Calculated properties

| crystal | space group | method | theoretical mismatch between the optical gap and 3.1 eV [eV] |
|---|---|---|---|
| ZnNH | Cc | derived from G0W0 with the Wannier-Mott model (from r2SCAN) | 0.69 |